Formula	Symmetry	System	Method	Remark	Result
W$_2$Nb$_2$S$_5$Se$_3$	Cm, monoclinic	neutral vacancy on the selenium sublattice (VSe) (site 3 of 3), calculated in a cell of 24 atoms	MS-PBEl	-	D(E) averaged from about 0.4 eV below to about 0.4 eV above E$_F$ 0.439 states/eV per atom
Ag$_2$TeS$_3$	Cc, monoclinic	-	DFT (PBEsol)	-	calculated band-gap energy 0.86 eV
tantalum niobium silicide (TaNb$_4$Si$_3$)	I4/mcm, tetragonal	(100) surface, 10.0 Å thick layer	DFT (PBEsol)	-	D(E) averaged from about 0.2 eV below to about 0.2 eV above E$_F$ 0.797 states/eV per atom
AgBrCl	Cm, monoclinic	2D form, 4 layers thick	HSE06+D3(BJ)	doubtful	electron work function 6.71 eV
ilmenite-type MnNaCl$_3$	-	substitutional iron on the manganese site (FeMn), substitution level 1/6	vdW-DF	-	net spin magnetization integrated over the cell 29 μ_B; largest on-site spin moment 4.493 μ_B
Pt2Ni3	I4/mmm	(101) surface, 5.3 Å film	PBEsol+DMFT	-	largest lasting magnetic moment of any d shell in the paramagnetic regime 0.804 μ_B; maximum short-time (τ = 0) d-shell moment 1.066 μ_B; m*/m$_{band}$ 3.681
barium antimonide (Ba$_5$Sb$_4$)	P2$_1$/c, monoclinic	substitutional potassium on the barium site (KBa) (site 1 of 3), substitution level 1/20	PET-MAD-S 1.6 (machine-learned potential)	-	substitution energy 1.34 eV
RuRh$_4$Pt$_4$ intermetallic	-	(100)-oriented slab, ~8 Å thick, indexed on the ordered crystal's axes, outermost Pt replaced by Co	DFT (PBEsol)	-	D(E) averaged from about 0.2 eV below to about 0.2 eV above E$_F$ 1.667 states/eV per atom; spin polarization ratio near the Fermi energy -8.86 %; largest on-site spin moment 1.985 μ_B